First-principles data

Compound  Symmetry  System  Method  Remark  Result
KRhSe2  #166  Ba_K center, 25% Ba  DFT-LDA  -  calculated widest gap near the Fermi level 0.535 eV; calculated gap between filled and empty levels 0.000 eV
AlMo4Nb5(1 0 1) surface  #123  9.5 Å film  r2SCAN+SOC  doubtful: it includes the strain energy of another functional's geometry  surface energy 2.98 J/m²
As3CuGe2  #8  S_As center (next to 2 Cu and 2 Ge), 1 in 15  r2SCAN+SOC  doubtful: it includes the strain energy of another functional's geometry  substitution energy -0.06 eV
MgAgCu2  I-4m2  -  MACE-MPA-0 (machine-learned potential)  -  lowest optical phonon at the zone centre (negative if imaginary) 94.07 cm⁻¹
ClFRb  #139  -  DFT (PBEsol)  -  bulk modulus 22 GPa
Ga2In5Se2Te5  #8  Al_In center (site 4 of 5), 1 in 15  SOGGA  -  density of states within about 0.4 eV of the Fermi level 0.404 states/eV per atom
Cd2MgS3(1 0 0) surface  #36  6.1 Å film  HSE06 hybrid DFT  -  electron affinity 3.41 eV
Mg3MnO4  #47  F_O center (site 1 of 3), 1 in 16  DFT (PBEsol)  doubtful  net spin moment of the cell 0.002 μB; largest spin moment on one atom 4.241 μB
AcO6ScTe(11-20) surface  #149  10.7 Å film  HSE06 hybrid DFT  -  mean distance to the nearest neighbour 1.956 Å; distance between the film's outermost nuclei 9.883 Å; shortest distance between two atoms 1.815 Å
Pb4STe3  #12  -  r2SCAN meta-GGA  -  volume 32.6 Å³ per atom
YAlGe  I4/mmm  Ga substituting for Al, 1 in 10  DFT (PBEsol)  -  density of states within about 0.4 eV of the Fermi level 0.424 states/eV per atom
BiInSb6Te12  #1  V_Te^{0} center (site 1 of 12), 40-atom cell  r2SCANh  -  calculated widest gap near the Fermi level 0.533 eV; calculated gap between filled and empty levels 0.533 eV
TaNbVW9  Imm2  -  PET-MAD-S 1.6 (machine-learned potential)  -  shear modulus (Hill average) 105.0 GPa; Young's modulus (Hill average) 270.1 GPa; highest zone-centre vibration of the computed cell 240.2 cm⁻¹; energy of mixing from NbV2W9 and Ta2NbW9 in the Immm structure 2.310 meV/atom; Poisson's ratio (Hill average) 0.287; longitudinal speed of sound in a polycrystal 4.535 km/s
AgAu6Mg  #187  Li_Au center (site 2 of 2), 1 in 18  optB86b-vdW  doubtful: it includes the strain energy of another functional's geometry  substitution energy -0.89 eV
In3S2Se2  #160  V_In^{0} center (site 2 of 4), 28-atom cell, from the pure elements  r2SCAN+rVV10  -  formation energy 0.22 eV
Al2CuPt3(1 1 0) surface  #123  8.0 Å film  HSE12s+SOC  -  density of states within about 0.2 eV of the Fermi level 0.324 states/eV per atom
Ge4Pt3Sr2Zn  #21  -  r2SCAN meta-GGA  -  lattice constant a 6.221 Å; lattice constant b 6.225 Å; lattice constant c 10.20 Å
Cu6Pt  #139  -  MEAM (force field)  doubtful: it relaxed to a cell whose proportions differ from the given one's by over 8%  lowest optical phonon at the zone centre (negative if imaginary) 65.83 cm⁻¹
Fe6GaMn  #187  -  r2SCAN meta-GGA  doubtful  formation energy 0.07 eV per atom
S3TeW2  #10  Te_W^{0} center (next to 5 S and 1 Te), 24-atom cell  LAK  doubtful: the moment doesn't fit the electron count, so bands are partly filled on this k-mesh  net spin moment of the cell 0.595 μB; largest spin moment on one atom 0.211 μB
La5NS4  #166  -  HSE06 hybrid DFT  -  calculated band gap 0.00 eV
Al2CTa3  #213  Ge_C center, 1 in 4  mBEEF  -  substitution energy 3.03 eV
GePtSi  #123  -  DFT (PBEsol)  -  volume 17.0 Å³ per atom
Br4Cl2Cs2Ru  #139  Cl_Br^{0} center, 36-atom cell, from the pure elements  DFT (PBEsol)  -  formation energy -0.26 eV